DFT results

| Crystal | Symmetry | Functional | Result |
|---|---|---|---|
| Rb₄InI₅ | I4, No. 79 | r2SCAN+rVV10 | In–I nearest-neighbor distance 3.30 Å; Rb–I nearest-neighbor distance 3.61 Å |
| PdAu5Zn2 | Pbam | r2SCAN meta-GGA | Au–Zn nearest-neighbor distance 2.75 Å; Pd–Zn nearest-neighbor distance 2.76 Å; nearest-neighbour Au–Au distance 2.83 Å |
| KRaBP2O8 | Cc | r2SCAN meta-GGA | B–O nearest-neighbor distance 1.45 Å; P–O nearest-neighbor distance 1.50 Å; Ra–O nearest-neighbor distance 2.73 Å; K–O nearest-neighbor distance 2.74 Å |
| Hf₂AuN | Cmcm, No. 63 | r2SCAN meta-GGA | Hf–N nearest-neighbor distance 2.23 Å; nearest-neighbour Au–Au distance 2.76 Å |
| U₃Co₃Sb₄ | I4̄3d, No. 220 | r2SCAN meta-GGA | Co–Sb nearest-neighbor distance 2.61 Å; U–Co nearest-neighbor distance 2.87 Å |
| LaCdTl | P63/mmc | r2SCAN meta-GGA | Cd–Tl nearest-neighbor distance 2.89 Å; La–Cd nearest-neighbor distance 3.49 Å |
| TaCrAlC | P6₃mc, No. 186 | r2SCAN meta-GGA | Cr–C nearest-neighbor distance 2.00 Å; Ta–C nearest-neighbor distance 2.18 Å; Cr–Al nearest-neighbor distance 2.76 Å |
| C₁₄H₁₄N₄O₆ | P1̄, No. 2 | r2SCAN+rVV10 | H–N nearest-neighbor distance 1.02 Å; C–H nearest-neighbor distance 1.08 Å; C–O nearest-neighbor distance 1.24 Å; nearest-neighbour C–C distance 1.38 Å |
| BaN₄ | P1̄, No. 2 | r2SCAN meta-GGA | nearest-neighbour N–N distance 1.13 Å; Ba–N nearest-neighbor distance 2.74 Å |
| KAmHP₃O₁₀ | P1̄, No. 2 | r2SCAN meta-GGA | H–O nearest-neighbor distance 1.01 Å; P–O nearest-neighbor distance 1.49 Å; Am–O nearest-neighbor distance 2.37 Å; K–O nearest-neighbor distance 2.70 Å |
| ScFeRu | Imma, No. 74 | r2SCAN meta-GGA | nearest-neighbour Fe–Fe distance 2.51 Å; Fe–Ru nearest-neighbor distance 2.54 Å; Sc–Fe nearest-neighbor distance 2.97 Å |
| Cs3AlF6 | R-3 | r2SCAN meta-GGA | Al–F nearest-neighbor distance 1.82 Å; Cs–F nearest-neighbor distance 2.83 Å |